Computed values

Task: estimate the DFT (r2SCAN) result for the (221) surface of antiperovskite La3InO [Pm-3m].
Answer: surface energy 1.04 J/m²